First-principles data

Ag1 S1 Sb1 Se2 in Cmc2₁ | r2SCAN meta-GGA (remark: doubtful: the cell and its end members may not have kept one structure) | energy of mixing from AgSbSe3 and AgSbS3 in the Cmcm structure 10.90 meV/atom